- cadmium tellurite (CdTeO₃) [Aem2, No. 39]: r2SCAN+rVV10 shear modulus 30.6 GPa, Young's modulus of elasticity 81.8 GPa
- FeOCl·H₂O [P2₁, No. 4]: r2SCAN+rVV10 total magnetic moment per atom 0.00 μ_B/atom
- PaO₂Cl [P6₃/mmc, No. 194]: r2SCAN r2SCAN electronic dielectric constant 5.32
- FeNiP [P6̄2m, No. 189]: PBE calculated band gap Eg 0.00 eV
- Mg₃Ni₄O₈ [R3̄m, No. 166]: r2SCAN ferromagnetic stabilization energy relative to the lowest competing magnetic order -3 meV per magnetic atom
- LuTaN₂ [Fm3̄m, No. 225]: r2SCAN total magnetic moment per atom 0.00 μ_B/atom
- CaNi₄As₄ [P4/mmm, No. 123]: r2SCAN+rVV10 heat of formation -0.43 eV/atom
- MoGeSi [P4/mmm], no spin: r2SCAN heat of formation -0.26 eV/atom
- YAuSn [P6₃mc, No. 186]: PBE theoretical density 9.37 g/cc, signed distance to the hull of all other phases (positive above) 35 meV atom⁻¹, E_coh per atom 4.31 eV/atom, DOS at the Fermi level 0.15 per eV per atom
- Li₇Pd [Fm3̄m, No. 225]: r2SCAN cell volume per atom 16.6 Å3/atom
- Cu₄Mn₅F₁₈ [P1, No. 1]: r2SCAN heat of formation -2.41 eV/atom
- EuIrGa₃ [I4mm, No. 107]: r2SCAN bulk elastic modulus 84 GPa